Calculated properties

CH3C(O)2CHC(CH3)O(a) → CH3C(CH)O(a) + CH3C(O)O(a) on the nickel (111) surface
functional: harmonic transition-state theory on r2SCAN+rVV10//rev-vdW-DF2
remark: the same calculation in rev-vdW-DF2 missed its lab check on barriers
log10 of the forward rate constant in s⁻¹ at 200 °C: 9.2
log10 of the forward rate constant in s⁻¹ at 300 °C: 9.9
log10 of the forward rate constant in s⁻¹ at 400 °C: 10.5
log10 of the reverse rate coefficient in s⁻¹ per surface site at 300 °C, for unit coverages of the reacting species: -0.2

amorphous oxide of Ga and Zn in the atomic ratio 5:1, Zn atom (bonded to 5 O; 3.77 Å from the defect) at an O vacancy holding one H (charge +1; as H on metal; the missing O was bonded to 3 Ga; nearest metals Ga at 2.0 Å, Ga at 2.4 Å, Ga at 2.5 Å, Ga at 3.1 Å and Zn at 3.5 Å)
functional: HSE06 on r2SCAN geometries
remark: such values missed their lab check; a learned potential made the glass
⁶⁷Zn quadrupolar coupling constant C_Q: -19.0 MHz

clean W(100), one impact of a neutral 15 eV He atom, normal impact, in-plane distance from the aim point 0.77 Å for outermost-layer W and 1.23 Å for W at depth 1.5 Å, sample at 0 K, depths referenced to the topmost host atom, negative outward
functional: r2SCAN molecular dynamics
remark: one trajectory, not a mean
ΔPE at 16.9 fs: 2.67 eV
ΔPE at 22.3 fs: 4.12 eV
ΔPE at 28 fs: 0.50 eV
ΔPE at 30.5 fs: 0.29 eV
ΔPE at 35.5 fs: 0.19 eV
ΔPE at 81.2 fs: 0.59 eV

4H-SiC (P63mc) with Ga on 0.781% of the Si sites (3.8×10²⁰ cm⁻³), periodic array of neutral dopants, site beside 4 C (hexagonal), at the undoped r2SCAN lattice, site symmetry 3m
functional: r²SCAN
remark: not checked against measurements; another form is close in energy, and other methods may prefer it
fractional change in the c lattice constant if the supercell were relaxed: 0.083 %
basal-plane strain upon cell relaxation: 0.039 %
dopant-induced linear strain normalized to dopant density: 1.42 Å³
calculated E_g(strained) − E_g(unstrained) for the dopant-induced lattice strain alone: -0.002 eV

Si(001) surface with a 2×1 surface unit cell and H termination, reaction Si2H6(g) + H* → SiH3* + SiH4(g) (exchange with a surface group; the two bonds swap partners) at a surface Ge atom next to Ge, in-plane supercell area 2.36 nm²
functional: transition-state theory on HSE06-D3(BJ)//r2SCAN+rVV10
remark: not checked against measurements
log10 of the rate in s⁻¹ per unoccupied site for gas-phase reactant at 1 Torr crossing the barrier at 400 °C: -10.4
log10 of the rate in s⁻¹ per unoccupied site for gas-phase reactant at 1 Torr crossing the barrier at 600 °C: -7.3
log10 of the rate in s⁻¹ per unoccupied site for gas-phase reactant at 1 Torr crossing the barrier at 800 °C: -5.3
log10 of the rate in s⁻¹ per unoccupied site for gas-phase reactant at 1 Torr crossing the barrier at 1000 °C: -3.8
log10(k/s⁻¹) from the adsorbed state at 400 °C: -3.4
log10(k/s⁻¹) from the adsorbed state at 600 °C: 0.5

As dangling bond (backed by one Al, one Ga and one In) near the interface of Al2O3 on As-terminated In0.5Ga0.5As(001), 1.1 Å into the In0.5Ga0.5As from interface 1, the upper As-terminated (001) face of In0.5Ga0.5As against Al2O3, total charge +1, reaction: As-H → bare As + H in a nearby bond
functional: HISS + transition-state theory with a kT/h prefactor
remark: one path at one site in one model; the bonds that change differ from those named; may include a change elsewhere in the stack; not checked against measurements
log10 k_r (s⁻¹, ZPE-corrected, T = 125 °C): 2.5
log10 k_r (s⁻¹, ZPE-corrected, T = 400 °C): 7.0

clean AlN (11-20), reaction In(CH3)3(g) → In(CH3)2* + CH3* (dissociative adsorption; In(CH3)2 goes to the N atom and CH3 to the Al atom) at two bonded surface atoms (bare Al and bare N), in-plane supercell area 1.07 nm²
functional: r2SCAN+rVV10
remark: the saddle covers only part of the step
ZPE shift of the forward reaction barrier, from the adsorbed state: -0.04 eV
ZPE(TS) − ZPE(separated reactants): 0.04 eV

gas-phase reaction Ru(CO)4(NH3) → Ru(CO)4 + NH3
functional: a collision-limit estimate on r2SCAN-D4//PBE0-D3(BJ)
remark: not checked against measurements
upper-bound log10 k(p→∞) at 200 °C, with k in s⁻¹: 7.0
upper-bound log10 k(p→∞) at 300 °C, with k in s⁻¹: 8.8
upper-bound log10 k(p→∞) at 400 °C, with k in s⁻¹: 10.2

SiCl4 adsorbed on CoSi(100) exposing both Co and Si atoms
functional: rev-vdW-DF2
remark: this method missed its lab check on binding energies
harmonic ΔG_ads at 200 °C, 10 Pa: 0.57 eV
harmonic ΔG_ads at 300 °C, 10 Pa: 0.81 eV
harmonic ΔG_ads at 400 °C, 10 Pa: 1.04 eV

reaction RhCp(CO)* → Rh(Cp)* + CO* on Rh(211)
functional: rev-vdW-DF2
rhodium-carbon distance in the activated complex (bond being broken): 2.70 angstrom
imaginary frequency of the transition state (magnitude, rigid slab): 220 cm-1
net Bader charge of the adsorbate at the transition state: -0.26 e
zero-point energy correction to the forward activation energy: -0.03 eV

gaseous Ta(N(CH3)2)5, 10 Pa in a N2 background of 100 Pa
functional: unimolecular rate theory on r2SCAN-D4//PBE0-D3(BJ)
remark: the same calculation in ωB97M-V missed its lab check on main-group rates
log10 of the total unimolecular decomposition rate constant in s⁻¹ at 100 °C, one-step channels: -4.6
log10 of the total unimolecular decomposition rate constant in s⁻¹ at 200 °C, one-step channels: -0.7
log10 of the total unimolecular decomposition rate constant in s⁻¹ at 300 °C, one-step channels: 1.9
log10 of the total unimolecular decomposition rate constant in s⁻¹ at 400 °C, one-step channels: 3.7
temperature at which the overall one-step unimolecular dissociation rate reaches 0.01 s⁻¹: 160 °C

free-standing (011) slab of polar orthorhombic (Pca21) ZrO2 with 8 cation layers, polar axis along c, 2 H2O adsorbed on each surface per 38 Å² cell
functional: r2SCAN on r2SCAN+rVV10 geometries
remark: not checked against measurements; it may have no barrier to the lower form; sensitive to the arrangement of H; only metastable
vacuum level difference between the polar faces (positive minus negative): -2.05 eV

dehydrated a-SiO2 surface carrying free OH groups (1.4 per nm²) alongside strained, exposed Si atoms, N atom (bonded to H and 2 C) of intact adsorbed imidazole, surface coverage 0.69 nm⁻²
functional: r2SCAN ΔSCF on r2SCAN+rVV10 geometries
remark: not checked against measurements; one small patch, and a learned potential made the glass; the surface is metastable, as it has a lower form
core-level N 1s binding-energy shift (relative to N bonded to H and 2 C in gaseous imidazole): 1.80 eV
initial-state part of the N 1s shift (relative to N bonded to H and 2 C in gaseous imidazole): 2.53 eV
final-state (screening) part of the N 1s shift (relative to N bonded to H and 2 C in gaseous imidazole): -0.73 eV

non-crystalline InGaZnO4 formed by cooling at 270 kelvin per picosecond, O atom (bonded to 2 In and 2 Zn; 2.69 Å from the defect) at an O vacancy holding two H (charge 0; as two H on metals; the missing O was bonded to 2 Ga and 1 Zn; nearest metals Zn at 1.8 Å, Ga at 2.0 Å, Ga at 2.2 Å, In at 3.6 Å and Zn at 3.7 Å)
functional: r²SCAN
remark: such values missed their lab check; a learned potential made the glass; includes a lasting rearrangement of the glass
C_Q(¹⁷O): 1.23 MHz
quadrupole asymmetry parameter η: 0.07

pair of neutral Ca and Kr atoms in vacuum, lowest-energy electronic solution found, vs. two non-interacting atoms
functional: scalar-relativistic LDA
remark: not checked against measurements
pair interaction energy at an interatomic distance of 2 Å: 3.809 eV
pair interaction energy at an interatomic distance of 2.2 Å: 1.812 eV
pair interaction energy at an interatomic distance of 2.4 Å: 0.878 eV
pair interaction energy at an interatomic distance of 2.6 Å: 0.445 eV
pair interaction energy at an interatomic distance of 2.8 Å: 0.234 eV
pair interaction energy at an interatomic distance of 3 Å: 0.119 eV

interstitial C near the interface of SiO2 on 4H-SiC(1-100), 5.7 Å into the amorphous SiO2 from interface 1, bonded to 1 O + 1 Si at charge +2, bonded to 1 O + 2 Si at charge -2
functional: HSE06
remark: one site in one model; includes a wider rearrangement of the stack; this method missed its lab check; includes rebonding
configuration-coordinate difference ΔQ between the +2 and 0 charge states: 21.4 amu^½ Å

loss of one H atom from adsorbed CH2CCH2 to the surface, forming CH2CCH* and H*, on Al-terminated RuAl(100)
functional: RPBE//rev-vdW-DF2
activation barrier relative to the adsorbed reactant: 1.41 eV
E_a,app (from the gas-phase reactant): 0.28 eV

gaseous [AlH3]2, name: aluminium trihydride dimer
functional: r2SCAN-D4//ωB97X-D3(BJ)
remark: not checked against measurements
AEA with rearrangement upon electron attachment: 0.58 eV
vertical detachment energy of the rearranged negative ion: 2.45 eV

gas-phase reaction AlCl2(OMe) → AlHCl2 + HCHO
functional: ωB97M-V//PBE0-D3(BJ)
remark: not checked against measurements; the saddle lies below the separated products
enthalpy of activation at 298 K (one step): 180.5 kJ/mol
Gibbs free energy of activation at 298 K and 1 bar (one step): 183 kJ/mol
Gibbs free energy of activation at 500 K and 1 bar (one step): 184 kJ/mol
Gibbs free energy of activation at 700 K and 1 bar (one step): 185 kJ/mol

Pca2₁ ZrO2 with Al on 3.12% and Ta on 3.12% of the cation sites, unstressed, one Zr30AlTaO64 SQS, uniform polarization inversion, polar → tetragonal → reversed polar
functional: HSE06 on r2SCAN+rVV10 geometries
calculated band gap (at the transition state): 5.46 eV

one copper atom on free-standing graphene with a double vacancy whose 4 edge atoms are replaced by nitrogen, adsorption site, 70-atom periodic sheet
functional: r2SCAN+rVV10
work function Φ from the vacuum level on the atom's side: 4.18 eV

electron-induced dipolar dissociation of gaseous GaFCl into Cl⁻ and GaF⁺
functional: ωB97M-V//ωB97X-D3(BJ)
remark: not checked against measurements
thermodynamic threshold energy at 0 K: 8.83 eV

the reaction NH2N* → NHN* + H* on Ir(111)
functional: r2SCAN+rVV10//rev-vdW-DF2
remark: the same calculation in rev-vdW-DF2 missed its lab check
activation barrier relative to the adsorbed reactant: 1.11 eV

monoclinic hafnium oxide (P2_1/c, No. 14), C(O)–Va(O) center, charge +4, at a 4-fold site of O and a 3-fold site of O, C1 symmetry, atom: the defect's C, with 2 O and 3 Hf as neighbours
functional: r²SCAN
highest single-atom vibrational wavenumber with all other atoms frozen: 843 cm-1
ν̃_E (intermediate-stiffness axis, all other atoms fixed): 483 cm-1
Einstein wavenumber along the softest principal axis (all other atoms fixed): 449 cm-1

the aqueous conversion of [Hg(NH3)(OH)(H2O)2]⁺ (distorted seesaw, singlet) to [Hg(NH3)(OH)]⁺ (linear, singlet), balanced by liquid water
functional: PBE0-D3(BJ)/SMD//B3LYP-D4 with no outer waters
remark: not checked against measurements
standard-state Gibbs free energy change (25 °C): -11.3 kJ/mol

clean Si(001)-2×1, band of the Si-H stretch of SiH bonded to three Si (one mode per cell) at the reacting site after the step SiHCl3(g) → SiCl3* + H* (at the two atoms of one dimer (bare Si and bare Si)), 2.4 nm² cell
functional: PBEsol
remark: not checked against measurements; the product may have lower forms; rough, from few k-points
in-plane IR intensity per cell (x + y): 7.6 km/mol

decomposition of surface-bound N2O to surface-bound NO and nitrogen adatom on Mo(110)
functional: rev-vdW-DF2
remark: this method missed its lab check; it probably has a faster way to split; only an estimate, as no saddle converged; a reactant or product has no intact minimum
E_a,app (from the gas-phase reactant): -2.41 eV

amorphous Al2O3 with 7.2 OH per nm², reaction O-H* + MoCl5 → O-MoCl4* + HCl at a full inhibitor layer of methanesulfonic acid (bound by MeSO3H + OH* → CH3SO3* + H2O; 3.6 per nm²), 1.11 nm² cell, gas at 10 Pa
functional: transition-state theory on rev-vdW-DF2//r2SCAN+rVV10
remark: not checked against measurements; a surface atom is drawn up, over an unknown barrier; an unconfirmed saddle; one patch of a glass that a learned potential made; other bonds change too; the slab has a lower form; with estimated vibrations
common logarithm of the net per-site reaction rate in s⁻¹ at 250 °C, competition from other reactions ignored: -12.0
common logarithm of the net per-site reaction rate in s⁻¹ at 400 °C, competition from other reactions ignored: -9.9
common logarithm of the net per-site reaction rate in s⁻¹ at 550 °C, competition from other reactions ignored: -8.5

gas-phase reaction HfCp2(NEtMe)2 → HfCp2(NEtMe) + NEtMe
functional: a collision-limit estimate on PBE0-D3(BJ)
remark: not checked against measurements
upper-bound log10 k(p→∞) at 200 °C, with k in s⁻¹: -11.2
upper-bound log10 k(p→∞) at 300 °C, with k in s⁻¹: -5.6
upper-bound log10 k(p→∞) at 400 °C, with k in s⁻¹: -1.7

gas-phase dissociative ionization e⁻ + SiH2(OMe) → SiH(OMe) + H⁺ + 2 e⁻
functional: r2SCAN-D4//ωB97X-D3(BJ)
remark: not checked against measurements
thermodynamic threshold energy at 0 K: 16.15 eV

4H-SiC (P63mc), O on C's site next to a vacancy of Si, 4H polytype, charge 0, spin 1, on the hexagonal site of C and the quasi-cubic site of Si, about Cs symmetry
functional: r2SCAN on HSE06 geometries
sum of C atomic spin populations: 1.90 electrons
sum of O atomic spin populations: 0.00 electrons
sum of Si atomic spin populations: 0.10 electrons

gas-phase elimination of an atomic oxygen anion from GeOF⁻ to leave GeF
functional: ωB97M-V//ωB97X-D3(BJ)
remark: not checked against measurements
reaction energy for dissociation at 0 K: 5.79 eV